DFT results

Q: What does DFT (PBEsol) give for Al2Ga3P2Sb3 (Cm)?
A: The electron effective mass is 0.25 m0.

Q: What does r2SCAN meta-GGA give for a (1 0 0)-oriented surface of PbBa2F6 (Immm) (thickness t = 6.4 Å)?
A: The E_vac − E_CBM is 0.61 eV.

Q: What does HSE06 hybrid DFT give for a (11-20)-oriented surface of LaSrTeSe (R3m) (thickness t = 4.4 Å)?
A: The calculated E_gap is 0.00 eV.

Task: estimate the HSE06 hybrid DFT result for As substituting for Sb (next to 1 Ga and 3 In) in In3Ga2AlSb6 (Pm) (1 in 12).
Answer: calculated largest Eg near the Fermi energy 0.498 eV and calculated energy separation between the highest filled and lowest empty states 0.498 eV

Task: estimate the r2SCAN meta-GGA result for a substitutional zirconium impurity at the tantalum site in tantalum carbide (P63/mmc) (1-in-18 replacement).
Answer: unit-cell edge length a 3.150 Å, c lattice constant 5.516 Å, mean dopant–neighbour distance over the 6 closest atoms 2.337 Å and atomic volume change ΔΩ/Ω0 0.897 %

Q: What does PBEsol+D3(BJ) give for Tl3AgNa2S6 (C2/m) (remark: doubtful: it includes the strain energy of another functional's geometry)?
A: The ΔH_mix relative to AgTlS2 (R-3m) and NaTlS2 (R-3m) is 10.94 meV atom⁻¹.

Q: What does DFT (PBEsol) give for the (001) surface of Ga4SiO8 (C2/m) (7.5 Å film)?
A: The E_vac − E_CBM is 5.66 eV.

Q: What does r2SCAN meta-GGA give for a substitutional silicon impurity at the bismuth site (site 2 of 2) in Bi2ScLaO6 (R3) (1-in-6 replacement) (remark: doubtful)?
A: The net spin magnetic moment per cell is 0.125 μ_B and the largest local magnetic moment (spin contribution) is 0.004 μ_B.